Computed values

Crystal, Space group, System, Functional, Electron work function [eV]
Sn5Te6, R-3m, (0001) surface, r²SCAN+rVV10, 5.07